DFT results

At the r2SCAN level, the neutral point defect P_As (site 1 of 5) in InGa6P2As5 (Imm2) (supercell size: 28 atoms, reference: pure elements) shows a defect formation enthalpy ΔH_f of -0.08 eV.